Calculated properties

| crystal | symmetry | system | functional | remark | result |
|---|---|---|---|---|---|
| tetragonal Ge2Si | I-4m2 | biaxial ε_∥ = -2%, (110) plane | Tersoff (force field) | - | V/N 21 A^3/atom |
| trigonal Al2SeS | P3m1 | - | PBE+D3(BJ) | - | single-crystal elastic constant C33 36.29 GPa; single-crystal elastic constant C44 9.27 GPa |
| sulvanite-type VCu3Se4 | - | - | MACE-MPA-0+D3(BJ) (machine-learned potential) | - | V/N 21 A^3/atom |
| monoclinic HgCd5S3Se3 | Cm | biaxial ε_∥ = +1%, (001) plane | HSE06@PBE | - | calculated minimum direct band gap 1.378 eV |
| BaCaF4 | R-3m | on the lattice of SrCaF4 | LDA | - | calculated bandgap energy 6.6 eV |
| monoclinic SnGeBi4Te8 | C2/m | biaxial ε_∥ = -2.25%, (001) plane | PBE | - | longest Te bond length in the first coordination shell 3.389 Å |
| GeSi2O6 | C2 | -0.75% biaxial strain in the (100) plane | PBE | - | V/N 14 A^3/atom |
| TiO2 | P42/nmc | - | MACE-MPA-0 (machine-learned potential) | doubtful: the cell is unstable against strain in DFT | single-crystal elastic constant C11 51.63 GPa; single-crystal elastic constant C12 420.3 GPa; single-crystal elastic constant C13 36.59 GPa; single-crystal elastic constant C33 83.27 GPa; single-crystal elastic constant C44 -153.3 GPa |
| cubic Ca3AsSb | Pm-3m | under uniaxial strain of -1.2% in the [110] direction | GW (G0W0 from PBE) | - | calculated minimum direct band gap 0.945 eV |
| trigonal Cd3BeS2Se2 | P3m1 | biaxial ε_∥ = +0.5%, (11-20) plane | PBEsol | - | V/N 24 A^3/atom |
| W | Im-3m | - | LDA | doubtful | DOS near E_F (about ±0.2 eV) 0.480 states/eV per atom |
| hexagonal Co6ZrGe6 | P6/mmm | biaxial ε_∥ = +1%, (0001) plane | LDA | - | DOS near E_F (about ±0.4 eV) 0.809 states/eV per atom |
| ZrSnSe4 | - | sheet, +0.5% uniaxial strain along a shortest lattice vector | WC | - | DOS near E_F (about ±0.2 eV) 0.205 states/eV per atom |
| orthorhombic TiZrSi4 | Amm2 | - | SCAN | - | DOS near E_F (about ±0.2 eV) 0.208 states/eV per atom |
| TiMoSe2Te2 | Pm | at 1 GPa | PBE+D3(BJ) | - | DOS near E_F (about ±0.4 eV) 0.634 states/eV per atom |
| tetragonal Mn2SrLiF8 | I422 | - | PBE+U | - | E_f -3.2 eV/atom |